{"formula": "a-InGaZnO (In:Ga:Zn = 1:4:1)", "case": "Zn atom (bonded to 4 O; 2.30 Å from the defect) at an O vacancy (charge +2; the missing O was bonded to 1 In, 1 Ga and 1 Zn; nearest metals Ga at 2.0 Å, Zn at 2.3 Å, In at 2.8 Å, Ga at 3.1 Å and Zn at 3.1 Å)", "xc": "LAK on r2SCAN geometries", "remark": "such values missed their lab check; a learned potential made the glass; includes a lasting rearrangement of the glass", "zinc-67 quadrupolar coupling C_Q [MHz]": 38.3}
{"formula": "amorphous In-Zn-O with In:Zn = 1:3", "case": "Zn atom (bonded to 4 O at 1.88 to 2.02 Å), pristine structure from quench run 5", "xc": "r2SCAN with semicore states", "remark": "such values missed their lab check; a learned potential made the glass", "zinc-67 quadrupolar coupling C_Q [MHz]": 24.5}
{"formula": "a-InGaZnO (In:Ga:Zn = 5:1:3)", "case": "Zn atom (bonded to 4 O; 3.93 Å from the defect) at an O vacancy holding one H (charge -1; as H on metal; the missing O was bonded to 2 In and 2 Zn; nearest metals In at 1.6 Å, In at 2.0 Å, Zn at 2.1 Å, Zn at 3.2 Å and Zn at 3.5 Å)", "xc": "HSE06 on r2SCAN geometries", "remark": "such values missed their lab check; a learned potential made the glass; metals trap two of the electrons, and in HSE06 such forms are almost never as stable as charge +1", "zinc-67 quadrupolar coupling C_Q [MHz]": 28.2}
{"formula": "amorphous Ga-Zn oxide (Ga:Zn = 1:2)", "case": "Zn atom (bonded to 4 O at 1.92 to 2.03 Å), defect-free, quenched sample 6", "xc": "LAK on r2SCAN geometries", "remark": "such values missed their lab check; a learned potential made the glass", "zinc-67 quadrupolar coupling C_Q [MHz]": 17.5}
{"formula": "amorphous Ga-Zn-O with Ga:Zn = 1:5", "case": "Zn atom (bonded to 4 O; 2.31 Å from the defect) at interstitial H (charge -1; as a hydroxyl; nearest metals Zn at 2.2 Å, Zn at 2.3 Å, Zn at 2.3 Å, Zn at 2.4 Å and Zn at 2.5 Å)", "xc": "HSE06 on r2SCAN geometries", "remark": "such values missed their lab check; a learned potential made the glass; it may ionize in a larger cell; metals trap two of the electrons, and in HSE06 such forms are almost never as stable as charge +1", "zinc-67 quadrupolar coupling C_Q [MHz]": -21.3}
{"formula": "amorphous In-Zn-O with In:Zn = 1:2", "case": "Zn atom (bonded to 4 O at 1.91 to 2.00 Å), pristine structure from quench run 3", "xc": "LAK on r2SCAN geometries", "remark": "such values missed their lab check; a learned potential made the glass", "zinc-67 quadrupolar coupling C_Q [MHz]": -17.1}
{"formula": "amorphous Ga-Zn-O with Ga:Zn = 1:1", "case": "Zn atom (bonded to 6 O at 1.92 to 2.48 Å), pristine structure from quench run 5", "xc": "LAK on r2SCAN geometries", "remark": "such values missed their lab check; a learned potential made the glass", "zinc-67 quadrupolar coupling C_Q [MHz]": -28.7}
{"formula": "amorphous In-Zn-O with In:Zn = 1:5", "case": "Zn atom (bonded to 4 O at 1.92 to 2.06 Å), pristine structure from quench run 5", "xc": "r2SCAN with semicore states", "remark": "such values missed their lab check; a learned potential made the glass", "zinc-67 quadrupolar coupling C_Q [MHz]": -17.5}
{"formula": "amorphous In-Ga-Zn oxide (In:Ga:Zn = 1:3:6)", "case": "Zn atom (bonded to 4 O; 3.66 Å from the defect) at an O vacancy holding two H (charge 0; as two H on metals; the missing O was bonded to 2 Ga and 1 Zn; nearest metals Ga at 1.8 Å, Ga at 1.9 Å, Zn at 2.5 Å, Ga at 2.6 Å and Zn at 3.2 Å)", "xc": "HSE06 on r2SCAN geometries", "remark": "such values missed their lab check; a learned potential made the glass", "zinc-67 quadrupolar coupling C_Q [MHz]": 13.0}
{"formula": "a-InGaZnO (In:Ga:Zn = 1:3:2)", "case": "Zn atom (bonded to 5 O; to 4 O without the defect; 3.69 Å from the defect) at an O vacancy (charge 0; the missing O was bonded to 1 In, 2 Ga and 1 Zn; nearest metals In at 1.6 Å, Ga at 2.0 Å, Zn at 2.1 Å, Ga at 2.2 Å and Zn at 3.6 Å)", "xc": "r²SCAN", "remark": "such values missed their lab check; a learned potential made the glass", "zinc-67 quadrupolar coupling C_Q [MHz]": -14.3, "quadrupole asymmetry parameter η": 0.84}
{"formula": "a-InGaZnO (In:Ga:Zn = 5:1:6)", "case": "Zn atom (with a share of the trapped electrons; neighbours O at 1.95, 1.97 and 2.12 Å; nearest metal Zn at 2.60 Å; 1.74 Å from the defect) at an O vacancy (charge 0; the missing O was bonded to 4 Zn; nearest metals Zn at 1.5 Å, Zn at 1.6 Å, Zn at 1.7 Å, Zn at 2.9 Å and Zn at 3.2 Å)", "xc": "LAK on r2SCAN geometries", "remark": "such values missed their lab check; a learned potential made the glass", "zinc-67 quadrupolar coupling C_Q [MHz]": 19.6, "quadrupole asymmetry parameter η": 0.24}
{"formula": "a-InGaZnO (In:Ga:Zn = 3:1:1)", "case": "Zn atom (with a share of the trapped electrons; neighbours O at 2.07, 2.18, 2.26 and 2.38 Å; nearest metal In at 2.68 Å; 5.28 Å from the defect) at interstitial H (charge -1; as a hydroxyl; nearest metals In at 2.3 Å, Zn at 2.3 Å, Zn at 2.6 Å, In at 2.7 Å and In at 2.8 Å)", "xc": "r²SCAN", "remark": "such values missed their lab check; a learned potential made the glass; it may ionize in a larger cell; metals trap two of the electrons, and in HSE06 such forms are almost never as stable as charge +1", "zinc-67 quadrupolar coupling C_Q [MHz]": -13.2, "quadrupole asymmetry parameter η": 0.83}
{"formula": "amorphous In-Zn oxide (In:Zn = 1:1)", "case": "Zn atom (bonded to 4 O; 3.71 Å from the defect) at an O vacancy holding one H (charge +1; as H on metal; the missing O was bonded to 1 In and 2 Zn; nearest metals Zn at 1.8 Å, Zn at 1.9 Å, In at 2.4 Å, In at 3.4 Å and Zn at 3.5 Å)", "xc": "HSE06 on r2SCAN geometries", "remark": "such values missed their lab check; a learned potential made the glass", "zinc-67 quadrupolar coupling C_Q [MHz]": 16.1}
{"formula": "a-InGaZnO (In:Ga:Zn = 1:1:4)", "case": "Zn atom (bonded to 3 O; to 4 O without the defect; 1.79 Å from the defect) at an O vacancy holding one H (charge -1; as H on metal; the missing O was bonded to 1 In and 2 Zn; nearest metals Zn at 1.6 Å, Zn at 1.8 Å, In at 1.8 Å, In at 2.8 Å and Zn at 2.8 Å)", "xc": "HSE06 on r2SCAN geometries", "remark": "such values missed their lab check; a learned potential made the glass; metals trap two of the electrons, and in HSE06 such forms are almost never as stable as charge +1", "zinc-67 quadrupolar coupling C_Q [MHz]": 15.9}
{"formula": "a-InGaZnO (In:Ga:Zn = 1:2:1)", "case": "Zn atom (bonded to 4 O; 3.72 Å from the defect) at interstitial H (charge -1; as a hydroxyl; nearest metals Zn at 2.3 Å, Ga at 2.6 Å, In at 2.7 Å, In at 2.7 Å and In at 2.8 Å)", "xc": "LAK on r2SCAN geometries", "remark": "such values missed their lab check; a learned potential made the glass; metals trap two of the electrons, and in HSE06 such forms are almost never as stable as charge +1; includes a lasting rearrangement of the glass", "zinc-67 quadrupolar coupling C_Q [MHz]": 17.3}
{"formula": "InGaZnO4 (amorphous, quench rate = 3 K/ps)", "case": "Zn atom (bonded to 5 O at 1.95 to 2.17 Å), pristine structure from quench run 6", "xc": "r2SCAN with semicore states", "remark": "such values missed their lab check; a learned potential made the glass; the sign means little, as η is near 1", "zinc-67 quadrupolar coupling C_Q [MHz]": 19.2}
{"formula": "a-InGaZnO (In:Ga:Zn = 2:1:2)", "case": "Zn atom (bonded to 4 O; 2.62 Å from the defect) at interstitial H (charge -1; as a hydroxyl; nearest metals In at 2.6 Å, Zn at 2.6 Å, Zn at 2.6 Å, In at 2.7 Å and In at 2.8 Å)", "xc": "LAK on r2SCAN geometries", "remark": "such values missed their lab check; a learned potential made the glass; it may ionize in a larger cell; metals trap two of the electrons, and in HSE06 such forms are almost never as stable as charge +1", "zinc-67 quadrupolar coupling C_Q [MHz]": 28.3}
{"formula": "amorphous In-Zn-O with In:Zn = 2:1", "case": "Zn atom (bonded to 4 O; 2.46 Å from the defect) at interstitial H (charge -1; as a hydroxyl; nearest metals Zn at 2.5 Å, In at 2.5 Å, Zn at 2.5 Å, In at 2.9 Å and Zn at 3.1 Å)", "xc": "LAK on r2SCAN geometries", "remark": "such values missed their lab check; a learned potential made the glass; it may ionize in a larger cell; metals trap two of the electrons, and in HSE06 such forms are almost never as stable as charge +1", "zinc-67 quadrupolar coupling C_Q [MHz]": 16.2}
{"formula": "a-InGaZnO (In:Ga:Zn = 3:2:1)", "case": "Zn atom (bonded to 5 O; to 4 O without the defect; 2.41 Å from the defect) at interstitial H (charge -1; as a hydroxyl; nearest metals Zn at 2.4 Å, Zn at 2.6 Å, Ga at 2.7 Å, In at 2.7 Å and In at 3.0 Å)", "xc": "HSE06 on r2SCAN geometries", "remark": "such values missed their lab check; a learned potential made the glass; metals trap two of the electrons, and in HSE06 such forms are almost never as stable as charge +1; includes a lasting rearrangement of the glass", "zinc-67 quadrupolar coupling C_Q [MHz]": 16.7}
{"formula": "amorphous In-Ga-Zn oxide (In:Ga:Zn = 2:1:3)", "case": "Zn atom (bonded to 4 O at 1.97 to 2.06 Å), defect-free, quenched sample 4", "xc": "LAK on r2SCAN geometries", "remark": "such values missed their lab check; a learned potential made the glass", "zinc-67 quadrupolar coupling C_Q [MHz]": -10.8}
{"formula": "amorphous Ga-Zn-O with Ga:Zn = 2:1", "case": "Zn atom (bonded to 4 O; 3.57 Å from the defect) at an O vacancy (charge 0; the missing O was bonded to 3 Ga; nearest metals Ga at 1.4 Å, Ga at 1.6 Å, Ga at 2.0 Å, Zn at 3.4 Å and Ga at 3.5 Å)", "xc": "HSE06 on r2SCAN geometries", "remark": "such values missed their lab check; a learned potential made the glass", "zinc-67 quadrupolar coupling C_Q [MHz]": -26.9}
{"formula": "a-InGaZnO (In:Ga:Zn = 2:3:1)", "case": "Zn atom (bonded to 4 O; 3.94 Å from the defect) at an O vacancy holding one H (charge +1; as H on metal; the missing O was bonded to 3 In and 1 Ga; nearest metals In at 2.3 Å, In at 2.4 Å, Ga at 2.4 Å, In at 2.5 Å and Ga at 2.8 Å)", "xc": "HSE06 on r2SCAN geometries", "remark": "such values missed their lab check; a learned potential made the glass", "zinc-67 quadrupolar coupling C_Q [MHz]": 22.4}
{"formula": "a-InGaZnO (In:Ga:Zn = 1:1:2)", "case": "Zn atom (bonded to 5 O at 1.97 to 2.18 Å), pristine structure from quench run 7", "xc": "LAK on r2SCAN geometries", "remark": "such values missed their lab check; a learned potential made the glass", "zinc-67 quadrupolar coupling C_Q [MHz]": 19.1}
{"formula": "a-InGaZnO (In:Ga:Zn = 3:1:2)", "case": "Zn atom (bonded to 5 O; 3.51 Å from the defect) at interstitial H (charge +1; as a hydroxyl; nearest metals In at 2.5 Å, Ga at 2.5 Å, In at 2.6 Å, In at 2.7 Å and Zn at 2.8 Å)", "xc": "r²SCAN", "remark": "such values missed their lab check; a learned potential made the glass", "zinc-67 quadrupolar coupling C_Q [MHz]": -16.1, "quadrupole asymmetry parameter η": 0.87}